When UBa2F8 (I4/mmm, No. 139) is calculated with r2SCAN+U, the F 2p orbital occupancy per atom is 5.6 and the occupied F 2p band center relative to the valence band maximum is -4.33 eV. We ran r2SCAN on Gd4Ba3O9 (R32, No. 155) and found that its O 2p orbital occupancy per atom is 5.0 and its occupied O 2p band center relative to the valence band maximum is -1.34 eV. We ran r2SCAN+rVV10 on PaCe2Rb2Se6 (C2/m, No. 12) and found that its Pa 5f orbital occupancy per atom is 1.8, its occupied Pa 5f band center relative to the valence band maximum is -1.02 eV, its Se 4p orbital occupancy per atom is 4.7 and its occupied Se 4p band center relative to the valence band maximum is -2.89 eV. When Rb3Pa2USe6 (C2/m) is calculated with r2SCAN+rVV10, the U 5f orbital occupancy per atom is 3.0, the centroid of the occupied U 5f PDOS (E_F = 0) is -0.91 eV, the Se 4p orbital occupancy per atom is 4.6 and the centroid of the occupied Se 4p PDOS (E_F = 0) is -3.77 eV. When TiZnAs2O6 (Pm, No. 6) is calculated with r2SCAN, the As 4p orbital occupancy per atom is 1.6, the occupied As 4p band center relative to the valence band maximum is -3.49 eV, the O 2p orbital occupancy per atom is 5.0 and the occupied O 2p band center relative to the valence band maximum is -2.86 eV. When CrMoZr (Imma, No. 74) is calculated with r2SCAN, the Zr 4d orbital occupancy per atom is 3.0, the centroid of the occupied Zr 4d PDOS (E_F = 0) is -1.62 eV, the Mo 4d orbital occupancy per atom is 5.4, the centroid of the occupied Mo 4d PDOS (E_F = 0) is -2.10 eV, the Cr 3d orbital occupancy per atom is 5.0 and the centroid of the occupied Cr 3d PDOS (E_F = 0) is -1.83 eV. We ran r2SCAN on Ga3Ti2Zr4C3 (C2/c, No. 15) and found that its Ga 4p orbital occupancy per atom is 2.3, its centroid of the occupied Ga 4p PDOS (E_F = 0) is -2.25 eV, its C 2p orbital occupancy per atom is 3.3 and its centroid of the occupied C 2p PDOS (E_F = 0) is -3.21 eV. When C15H11Cl2N3O2S (P-1, No. 2) is calculated with r2SCAN+rVV10, the N 2p orbital occupancy per atom is 3.4, the occupied N 2p band center relative to the valence band maximum is -6.39 eV, the S 3p orbital occupancy per atom is 4.4, the occupied S 3p band center relative to the valence band maximum is -1.48 eV, the Cl 3p orbital occupancy per atom is 5.1 and the occupied Cl 3p band center relative to the valence band maximum is -3.38 eV. We ran r2SCAN on Rh8Hf (I4/mmm, No. 139) and found that its Hf 5d orbital occupancy per atom is 2.9, its centroid of the occupied Hf 5d PDOS (E_F = 0) is -3.01 eV, its Rh 4d orbital occupancy per atom is 8.2 and its centroid of the occupied Rh 4d PDOS (E_F = 0) is -2.80 eV. When ScO2 (C2/m, No. 12) is calculated with r2SCAN, the Sc 3d orbital occupancy per atom is 1.2, the occupied Sc 3d band center relative to the valence band maximum is -2.79 eV, the O 2p orbital occupancy per atom is 4.7 and the occupied O 2p band center relative to the valence band maximum is -2.75 eV. We ran r2SCAN on Al2Ir3La5 (I2_13, No. 199) and found that its Al 3p orbital occupancy per atom is 2.0 and its centroid of the occupied Al 3p PDOS (E_F = 0) is -2.49 eV. When CaLa4As5 (Immm) is calculated with r2SCAN+rVV10, the La 5d orbital occupancy per atom is 1.9, the La 4f orbital occupancy per atom is 0.2, the centroid of the occupied La 4f PDOS (E_F = 0) is -0.74 eV, the As 4s orbital occupancy per atom is 1.6, the centroid of the occupied As 4s PDOS (E_F = 0) is -9.14 eV and the As 4p orbital occupancy per atom is 4.0. We ran r2SCAN on Au2LaAs2 (I4/mmm, No. 139) and found that its La 5d orbital occupancy per atom is 2.1, its centroid of the occupied La 5d PDOS (E_F = 0) is -2.98 eV, its La 4f orbital occupancy per atom is 0.2, its centroid of the occupied La 4f PDOS (E_F = 0) is -1.63 eV, its Au 5d orbital occupancy per atom is 9.6 and its centroid of the occupied Au 5d PDOS (E_F = 0) is -4.74 eV. We ran r2SCAN on Al8Fe4La (I4/mmm, No. 139) and found that its La 5d orbital occupancy per atom is 2.7, its centroid of the occupied La 5d PDOS (E_F = 0) is -2.58 eV, its La 4f orbital occupancy per atom is 0.2, its centroid of the occupied La 4f PDOS (E_F = 0) is -1.63 eV, its Fe 3d orbital occupancy per atom is 6.8 and its centroid of the occupied Fe 3d PDOS (E_F = 0) is -2.30 eV. When FeRbCs2Cl6 (Fm-3m, No. 225) is calculated with r2SCAN+U+rVV10, the Cs 5p orbital occupancy per atom is 6.0, the occupied Cs 5p band center relative to the valence band maximum is -6.18 eV, the Rb 4p orbital occupancy per atom is 6.0, the occupied Rb 4p band center relative to the valence band maximum is -8.45 eV, the Fe 3d orbital occupancy per atom is 5.7 and the occupied Fe 3d band center relative to the valence band maximum is -5.52 eV. When Ni3Fe5 (Fmmm, No. 69) is calculated with r2SCAN, the Fe 3d orbital occupancy per atom is 6.7, the centroid of the occupied Fe 3d PDOS (E_F = 0) is -2.88 eV, the Ni 3d orbital occupancy per atom is 8.8 and the centroid of the occupied Ni 3d PDOS (E_F = 0) is -2.31 eV.